1. reduced-density amorphous InGaZnO₄ (ρ = 5.24 g cm⁻³), O atom (bonded to 2 In and 2 Zn at 1.92 to 2.42 Å), defect-free, melt-quenched sample 1: LAK on r²SCAN geometries (remark: such values missed their lab check; a learned potential made the glass) C_Q(¹⁷O) -2.89 MHz